Formula; Case; Functional; Remark; Result
methylated amorphous SiO2 (a model of SiOCH), with 2.8 Si-CH3 and 1.4 OH per nm²; "reaction O-H* + MoO2Cl2 → O-MoO2Cl* + HCl at a full inhibitor layer of acetic acid (bound by AcOH + OH* → C2H3O2* + H2O; 0.7 per nm²), 1.45 nm² cell, gas at 10 Pa"; transition-state theory on optB88-vdW//r2SCAN+rVV10; "not checked against measurements; one patch of a glass that a learned potential made; the slab may have a lower form; with estimated vibrations"; "Arrhenius activation energy of the reaction from the adsorbed state (400 °C) 1.00 eV; log10 of the rate constant of the reaction from the adsorbed state in s⁻¹ (400 °C) 5.0; log10 of the reverse rate constant in s⁻¹ (400 °C) 8.4; Arrhenius activation energy of desorption of the gaseous product (400 °C) 0.29 eV; log10 of the rate constant of desorption of the gaseous product in s⁻¹ (400 °C) 12.7; log10 of the reaction probability per collision (400 °C) -7.8"
non-crystalline Si3N4 with 4.3 surface NH2 and 4.3 surface NH per square nanometer; reaction NH2* + OctPO3H2 → C8H18O3P* + NH3 (OctPO3H2 = octylphosphonic acid), cell footprint 2.33 nm², gas pressure set to 10 Pa; transition-state theory on r2SCAN+rVV10; "this method missed its lab check on sticking probabilities; its edge-sharing tetrahedra may be unusually reactive; one patch of a glass that a learned potential made; the slab has a lower form; with estimated vibrations"; "Arrhenius activation energy of the reaction from the adsorbed state (250 °C) 0.72 eV; log10 of the prefactor of the reaction from the adsorbed state in s⁻¹ (250 °C) 13.8; log10 of the rate constant of the reaction from the adsorbed state in s⁻¹ (250 °C) 6.9; log10 of the reaction probability per collision (250 °C) 0.0"